Q: What does r2SCAN give for a (11-20)-oriented surface of nickel metaphosphate (#162) (9.0 Å film) (remark: not the ground state)?
A: The total magnetic moment per atom is 0.22 μB/atom.

Task: estimate the AM05 result for a (10-10)-cut slab of PtCrSb2 (about 7 Å thick).
Answer: total magnetic moment per atom 0.80 μB/atom